Computed values

orthorhombic hafnium oxide HfO2 (space group Pca2_1), N(O)-Si(Hf) associate, charge -1, at a 4-fold site of O, C1 symmetry, local vibrational mode: the 2nd highest of 3, mainly a stretch of O-Si
functional: r²SCAN
remark: its lab check passed, but had no case like this; the structure may be metastable in r2SCAN
isotope shift of the harmonic wavenumber (³⁰Si in place of ²⁸Si at the defect's Si): -7.5 cm-1
isotope shift of the harmonic wavenumber (¹⁵N in place of ¹⁴N at the defect's N): -1.1 cm-1
isotope shift of the harmonic wavenumber (¹⁸O in place of ¹⁶O at an O 1.67 Å from the defect's Si): -18.5 cm-1